Simulation summary

Ca4In3 [R-3], neutral Ca vacancy (next to 8 Ca and 6 In), 28-atom cell by DFT-r2SCAN → DOS within ~0.4 eV of E_F 0.522 states/eV per atom